Task: estimate the r2SCAN result for an O atom (bonded to 1 In and 3 Zn; 2.94 Å from the defect) (the higher in coupling of 2 such) at an O vacancy (charge 0; the missing O was bonded to 1 In and 4 Zn; nearest metals Zn at 1.7 Å, Zn at 1.7 Å, In at 2.3 Å, Zn at 2.3 Å and Zn at 2.4 Å) in amorphous ternary oxide containing indium and zinc in a mole ratio of 1 to 5 (remark: such values missed their lab check; a learned potential made the glass; it may ionize in a larger cell).
Answer: NQCC C_Q for ¹⁷O 1.40 MHz and asymmetry parameter of the nuclear quadrupole interaction 0.43

Task: estimate the LAK on r²SCAN geometries result for an O atom (bonded to 1 In and 2 Ga; 2.67 Å from the defect) at an O vacancy holding one H (charge +1; as H on metal; the missing O was bonded to 2 In and 1 Ga; nearest metals Ga at 1.9 Å, In at 2.1 Å, In at 2.5 Å, Ga at 3.3 Å and In at 3.7 Å) in amorphous InGaZnO4 of low density (4.75 g/cm³) (remark: such values missed their lab check; a learned potential made the glass).
Answer: NQCC C_Q for ¹⁷O 4.90 MHz

Q: What does HSE06 on r²SCAN geometries give for an O atom (bonded to 4 Ga at 1.91 to 2.24 Å) in amorphous Ga2O3 (defect-free, quenched sample 4) (remark: such values missed their lab check; a learned potential made the glass)?
A: The NQCC C_Q for ¹⁷O is 1.12 MHz.

Q: What does HSE06 on r²SCAN geometries give for an O atom (bonded to 3 In and 1 Ga; 3.90 Å from the defect) at interstitial H (charge +1; as a hydroxyl; nearest metals Zn at 2.4 Å, Zn at 2.5 Å, In at 2.5 Å, Zn at 2.5 Å and Ga at 2.6 Å) in amorphous In-Ga-Zn oxide (In:Ga:Zn = 5:1:6) (remark: such values missed their lab check; a learned potential made the glass)?
A: The NQCC C_Q for ¹⁷O is 2.57 MHz.